r²SCAN run on Co₄MnY in #119, (100) face finished: work function φ = 3.4 eV
phonons at Γ and the response to a field (r2SCAN+rVV10) run on Sb2TeSe2 in Pnma, temperature: 600, carriers: electrons, doping: 19 finished: static dielectric constant εs (AMSET input) = 79.0, effective polar phonon energy = 16 meV
r²SCAN run on Al₃As₇O₁₈ in #218 finished: mean atomic volume = 15 A^3/atom
r2SCAN with the coupling to phonons run on Ti4NbC3N2 in Immm finished: γ (r2SCAN, with SOC correction if any) = 12.97 mJ/(mol K²)
r²SCAN run on Ta₈Ag₇NaO₂₄ in #146 finished: net spin moment = 0.0 Bohr magnetons per atom
Boltzmann equation in PET-MAD, on a structure that the potential relaxed and DFT didn't run on ZnAlON in R3m, temperature: 300, grain: 20 finished: ratio of coherences' conductivity κC to total lattice thermal conductivity at 300 K (Boltzmann equation, machine-learned force field) = 0.63 %, 4ph share of the total scattering rate of heat-carrying phonons at 300 K (phonon BTE with an ML potential) = 5.1 %, phonon MFP at 50% of cumulative κL at 300 K from the Boltzmann transport equation with an MLIP = 102.7 nm, lattice contribution to the a-axis thermal conductivity at 300 K (MLFF + BTE) = 59.84 W m⁻¹ K⁻¹, lattice thermal conductivity κb at 300 K from BTE calculations with an ML potential = 59.84 W m⁻¹ K⁻¹, lattice thermal conductivity along [001] at 300 K obtained by solving the BTE with MLIP force constants = 48.65 W m⁻¹ K⁻¹
HSE06+D3 run on Bi₃MgSrLi₅ in #160 finished: theoretical smallest direct gap = 1.19 eV, D_calc = 5.98 g/cc, E_hull (compound itself excluded from the hull) = 11 meV atom⁻¹
r²SCAN run on Na2MgF4 in Pbam finished: net spin moment = 0.0 Bohr magnetons per atom
PBEsol, quasi-harmonic to first order run on Al₂NiMn in #123 finished: average linear thermal expansion coefficient at 300 K (PBEsol) = 10.4 ×10⁻⁶ K⁻¹, DFT-PBEsol average linear TEC in the range 300–1000 K = 11.5 ×10⁻⁶ K⁻¹, mode-averaged Grüneisen parameter at 300 K calculated with the PBEsol functional = 1.56, isochoric thermal pressure coefficient at 300 K calculated with the PBEsol functional = 4.72 MPa/K
r2SCAN, with a whole hole run on NbNOF₆ in #2, element: O, hole: whole finished: first inflection point of the O K-edge with a full core hole = 535.0 eV, photon energy of the first O K-edge NEXAFS peak (FCH) = 535.4 eV, absorption cross-section at the first O K-edge peak with a full core hole = 7.388 Mb, position of the most intense feature in the oxygen K-edge spectrum calculated with a full 1s hole = 535.4 eV
r2SCAN with the gap of G₀W₀@r2SCAN, with independent particles run on marcasite-type RuTe2 in Pnnm, gap: G0W0, wavelength: 365, period: 100, width: 30, height: 150 finished: optical constant n of the film at a wavelength of 365 nm = 4.01, extinction coefficient k of the film at 365 nm = 2.95
r²SCAN run on NbZr₂GaO₈ in #121 finished: net spin moment = 0.0 Bohr magnetons per atom
r²SCAN run on Ga₃GeCN₃ in #31 finished: D_calc = 6.04 g/cc, E_hull (compound itself excluded from the hull) = 169 meV atom⁻¹, cohesive energy = 4.62 eV atom⁻¹
r²SCAN run on Nb₂TaBiS₆ in #182, temperature: 300 finished: κL along c at 300 K (r2SCAN-BTE) = 3.16 W m⁻¹ K⁻¹
r²SCAN run on AgBaNa in #63, (170) face finished: surface energy per unit area = 0.4 J/m2
r2SCAN+rVV10 run on In₂HgTe₃Se in #19, NM calculation finished: theoretical band-gap energy = 0.9 eV
r²SCAN run on Li₇CN₂ in #123 finished: ΔEf = -0.3 eV atom⁻¹
r2SCAN+rVV10 run on GaSr₁₁Sb₉ in #45, temperature: 300 finished: fractional four-phonon contribution to the inverse lifetime of heat-carrying phonons at 300 K from Boltzmann transport theory at the r2SCAN level = 8.4 %, thermal-conductivity-weighted median phonon mean free path at 300 K from r2SCAN BTE calculations = 23.8 nm
HSE run on Ir₂SnBaO₆ in #12 finished: ΔEf = -1.4 eV atom⁻¹
r2SCAN+D4 run on Ga₃SiTe₂ in #160 finished: mean atomic volume = 27 A^3/atom
rev-vdW-DF2 run on Na₂N in #42 finished: net spin moment = 0.0 Bohr magnetons per atom
r2SCAN+rVV10 run on ZrBiYO₄Cl₂ in #107, (110) face finished: surface energy per unit area = 1.1 J/m2
a fit to the RPA's screening (on r2SCAN's bands) run on calcium metagermanate perovskite in #62 finished: reciprocal screening length = 1.48 Å⁻¹
r2SCAN+rVV10 run on Ga₄CdSb₄Se in #160, (11-20) face finished: IP = 4.9 eV